Computed values

Al3Hf (space group I4/mmm), stoichiometric crystal, D022 structure
functional: RPBE + transition-state theory with r2SCAN vibrations
remark: the same calculation in r2SCAN missed its lab check on diffusion in compounds; a lower path may exist
Ea(Al, ⊥ c, 300 °C) for net transport, non-tracer: 2.02 eV
common logarithm of the basal-plane net-transport diffusivity (not the tracer value) of aluminum in cm²/s at 100 °C: -29.3
common logarithm of the basal-plane net-transport diffusivity (not the tracer value) of aluminum in cm²/s at 300 °C: -19.8
common logarithm of the basal-plane net-transport diffusivity (not the tracer value) of aluminum in cm²/s at 400 °C: -17.1